First-principles data

hybrid DFT (HSE06) predicts that Ge<sub>2</sub>Te<sub>3</sub>Br<sub>4</sub> (P-3m1, No. 164) has a theoretical band gap of 0.8 eV. DFT (r2SCAN) predicts that Na2Li2PdH4 (I4/mmm) has a volume of 12 Å³/atom. DFT (r2SCAN) gives KZnScTe<sub>3</sub> (Cmcm, No. 63) an electronic permittivity of 7.16, a lowest optical vibration of 37 cm⁻¹, a highest vibration at Γ, with the longitudinal shift of 245 cm⁻¹, a largest principal Born charge of Sc of 4.96 e and a largest principal refractive index of 2.88. DFT (PBE) predicts that BaSrAl4 (F-43m) (wavelength: 633, thickness: 10) has a least plasma energy over polarisations of 4.69 eV, a reflectance at 633 nm of 61 %, a plasmonic quality −ε1/ε2 at 633 nm of 0.34, a lightness L* of 83, a redness a* of -3 and a yellowness b* of 5. DFT (r2SCAN) gives Ra2LuAsO6 (Fm-3m) a volume of 14 Å³/atom. DFT (r2SCAN) gives Zr4ZnP (P4/mcc) a formation energy of -0.7 eV/atom. r2SCAN+rVV10 predicts that AcOCl (P4/nmm) has a density of 7.26 g/cm³, an energy above competing phases of -244 meV/atom and a cohesive energy of 6.26 eV/atom. When it is measured, the density is 7.23 g/cm³ (298 K). DFT (r2SCAN) predicts that LuInF6 (R-3) (remark: without LO-TO splitting) has a highest zone-center phonon frequency of 611 cm-1. r2SCAN+rVV10 gives In<sub>2</sub>TeSe<sub>2</sub> (I4<sub>1</sub>md, No. 109) a volume of 34 Å³/atom. r2SCAN+rVV10 predicts that Li<sub>2</sub>TeO<sub>3</sub> (P2<sub>1</sub>/c, No. 14) has a mean mass of the heavier carrier of 2.11 mₑ and a ratio of the heavier carrier's mean mass to the lighter one's of 1.22. r2SCAN+rVV10 predicts that Cu<sub>2</sub>PdSn (F-43m, No. 216) has a width of the clear window above the lowest plasmon of 0.00 eV, a width of the hyperbolic range of photon energy of 0.00 eV, a chroma C* of 43, a lightness L* of 67, a redness a* of 42 and a yellowness b* of -6. DFT (r2SCAN) gives KAuF6 (R-3) a theoretical band gap of 2.5 eV. DFT (PBEsol) gives Na3SbS4 (I-43m) a net magnetic moment of 0.0 μB/atom. hybrid DFT (HSE06) predicts that LaBi<sub>3</sub>S<sub>6</sub> (P2<sub>1</sub>/m, No. 11) has a theoretical band gap of 2.0 eV. DFT (r2SCAN) gives Zn4TeS3 (P-43m) a density of 4.65 g/cm³, an energy above competing phases of 55 meV/atom and a cohesive energy of 2.95 eV/atom. r2SCAN+rVV10 gives InTaF<sub>6</sub> (R-3, No. 148) a density of 5.50 g/cm³, an energy above competing phases of -55 meV/atom and a cohesive energy of 5.18 eV/atom. r2SCAN, from the optical spectrum gives SrAuSi<sub>3</sub> (I4mm, No. 107) a plasma energy of the free electrons of 5.13 eV. DFT (PBEsol) predicts that Cu<sub>2</sub>CoRhO<sub>4</sub> (C2/m, No. 12) has a density of 6.92 g/cm³. DFT (r2SCAN) gives NaZr<sub>2</sub>S<sub>3</sub> (P-3m1, No. 164) a net magnetic moment of 0.0 μB/atom. hybrid DFT (HSE06) predicts that Li<sub>2</sub>BeSbH (P3m1, No. 156) has a net magnetic moment of 0.0 μB/atom. r2SCAN+rVV10 gives α-NaTiO(PO<sub>4</sub>) a density of 3.39 g/cm³, an energy above competing phases of -26 meV/atom and a cohesive energy of 5.83 eV/atom. r2SCAN+rVV10, from the optical spectrum gives NaBa3N (P63/mmc) a plasma energy of the free electrons of 2.71 eV. DD-r2SCANH with spin-orbit coupling gives Cs<sub>2</sub>CaSnO<sub>4</sub> (Pnma, No. 62) an excess of the least direct gap over the band gap by DD-r2SCANH of 0.00 eV. isotropic Eliashberg theory in PBEsol gives Pd2ZnSb (Fm-3m) a superconducting temperature by isotropic Eliashberg theory of 2.1 K.